Simulation summary

W₂V₂CN₃ (Fmm2), neutral Va_{N} (next to 4 V and 2 W), 24-atom cell / r2SCAN / N(E) within ~0.4 eV of E_F 0.274 states/eV per atom / spin polarization ratio near the Fermi energy 21.83 % / total spin magnetic moment of the cell 3.175 μ_B / maximum spin magnetic moment on a single atom 0.642 μ_B
La3Pt4 (R-3), Y substituting for La, 1 in 12 / HSE06 / N(E) within ~0.4 eV of E_F 0.411 states/eV per atom
Ba2CaUO6 (P21/c), (010) surface, 6.1 Å film / r2SCAN / EA 3.1 eV
Heusler ErPd2In, neutral antisite In on the Er sublattice, 32-atom cell / vdW-DF2 / spin polarization ratio near the Fermi energy -60.15 % / total spin magnetic moment of the cell 18.52 μ_B / maximum spin magnetic moment on a single atom 2.590 μ_B
HgBa₂PSb (P1̄), neutral Oᵢ, 30-atom cell, from the pure elements / HSE06 (remark: doubtful: it includes the strain energy of another functional's geometry) / energy of formation -2.5 eV
Ti5In2Bi (I4/mmm), Tl substituting for In, 1 in 8 / HSE06 / N(E) within ~0.4 eV of E_F 0.584 states/eV per atom
RuCu3Zn4 (P4/mmm), neutral Ru-on-Zn antisite, 32-atom cell, from the pure elements / r2SCAN+SOC (remark: doubtful: it includes the strain energy of another functional's geometry) / energy of formation 1.0 eV
Hg₃Cd₄Te₇ (C2), Se_{Te} (site 5 of 7), 1 in 14 / vdW-DF-C09 (remark: doubtful: it includes the strain energy of another functional's geometry) / substitution energy -0.4 eV
AgTi₃Te₆(112̄0) slab (R3̄), 6.6 Å film / HSEsol / calculated band-gap energy 0.0 eV
LaTi2FeO6 (R3), neutral Ti-on-La antisite, 40-atom cell, from the pure elements / PBEsol / energy of formation 1.9 eV
LuInTe2 (Cm) / r2SCAN / average volume per atom 33 A^3/atom
ZnBa (P6₃/mmc) / AM05 / N(E) within ~0.2 eV of E_F 0.596 states/eV per atom